Relaxed structures from a DFT study of Pt on Ge's site in Ge4Se3S (P-1)

They can include metastable forms and reference structures, such as a clean host or a free molecule. Learned potentials proposed many of the starting structures, and made any amorphous part.

A periodic cell (Ge31PtS8Se24, charge -2), relaxed in DD-RSH-CAM:
64
Lattice="-11.7588 0.0165 -0.0215 3.5389 -2.9523 -10.8487 -3.7098 -11.5476 0.0072" pbc="T T T"
Ge -5.911 -13.473 -9.494
Ge -11.884 -13.336 -9.509
Ge -6.995 -7.685 -9.508
Ge -9.399 -10.623 -9.382
Ge -1.052 -7.599 -9.423
Ge -4.542 -4.851 -9.422
Ge 1.32 -4.653 -9.438
Se -8.474 -13.862 -9.297
Ge -3.349 -10.623 -9.286
Se -1.2 -5.033 -9.263
Se -5.911 -10.916 -9.239
Se -9.481 -8.079 -9.19
Se -3.556 -8.051 -9.204
Se -7.067 -5.148 -9.227
Se -2.553 -13.734 -8.993
Se -0.102 -10.911 -8.879
S -8.751 -11.016 -7.06
S -4.103 -5.185 -7.066
S -9.97 -5.133 -7.08
Se -6.514 -8.025 -7.023
Se -0.721 -7.8 -6.954
Se -7.573 -2.285 -7.016
Se -1.975 -2.179 -7.02
S -3.078 -10.834 -6.882
Ge -6.388 -10.587 -6.759
Ge -1.732 -4.691 -6.753
Ge -4.872 -1.871 -6.764
Ge -4.001 -7.582 -6.73
Ge -10.004 -7.522 -6.69
Ge -7.616 -4.83 -6.698
Ge -2.876 -13.182 -6.195
Ge -12.502 -10.618 -6.192
Pt -12.431 -12.853 -5.055
Ge -10.052 -9.861 -4.171
Ge -2.066 -6.846 -4.167
Ge -11.164 -4.076 -4.227
Ge -7.066 -12.611 -4.085
Ge -4.465 -9.655 -4.122
Ge -7.949 -6.91 -4.07
Ge -5.531 -3.918 -4.083
Se -4.459 -12.194 -3.904
S -2.053 -9.243 -3.867
S -8.834 -3.883 -3.894
Se -9.937 -12.348 -3.842
Se -11.302 -6.587 -3.836
Se -5.437 -6.471 -3.791
S -3.165 -3.479 -3.776
S -7.732 -9.345 -3.725
Se -9.35 -0.756 -2.636
Se -11.83 -3.56 -1.767
Ge -13.25 -9.971 -1.668
Se -10.759 -9.445 -1.719
Se -4.846 -9.316 -1.581
Se -8.366 -6.534 -1.56
Se -2.493 -6.4 -1.644
Se -6.007 -3.608 -1.605
Ge 0.084 -1.044 -1.596
Se -3.508 -0.67 -1.555
Ge -8.557 -3.954 -1.549
Ge -2.605 -3.849 -1.435
Ge -7.36 -9.681 -1.338
Ge -10.866 -6.927 -1.323
Ge -4.979 -6.785 -1.293
Ge -6.063 -1.055 -1.342
